DFT results

GGA-PBEsol run on Ba2AuAs (R3m) (remark: doubtful) finished: mean electronic relative permittivity = 12.08, long-wavelength refractive index (mean over directions) = 3.475